Calculated properties

Within r²SCAN+rVV10, a free-standing (101) film of 8 cation layers cut from polar orthorhombic (Pca21) HfO2 (polar axis c, with 1 × (F⁻ added on the positive face and H⁺ added on the negative face) per 36 Å² cell) (remark: not checked against measurements) is found to have a (d_1,2 − d_bulk)/d_bulk for cation planes numbered from the +P face of -8.8 %, a (d_2,3 − d_bulk)/d_bulk for cation planes numbered from the +P face of 0.8 %, a (d_3,4 − d_bulk)/d_bulk for cation planes numbered from the +P face of 0.0 %, a (d_4,5 − d_bulk)/d_bulk for cation planes numbered from the +P face of 0.5 %, a (d_5,6 − d_bulk)/d_bulk for cation planes numbered from the +P face of -1.8 % and a (d_6,7 − d_bulk)/d_bulk for cation planes numbered from the +P face of 5.4 %.
a Pca2_1 ZrO2 (010) slab in vacuum (8 cation layers) (unpassivated film, lattice optimized in the film plane, pre-relaxation areas, c is the polar axis) was studied in r²SCAN+rVV10 (remark: this method missed its lab check), where its cation layer 1–2 spacing change vs. bulk (layer 1 at surface, avg. of both sides) equals -3.6 %, its cation layer 2–3 spacing change vs. bulk (layer 1 at surface, avg. of both sides) equals 0.3 %, its cation layer 3–4 spacing change vs. bulk (layer 1 at surface, avg. of both sides) equals -0.5 % and its cation layer 4–5 spacing change vs. bulk (layer 1 at surface, avg. of both sides) equals 0.0 %.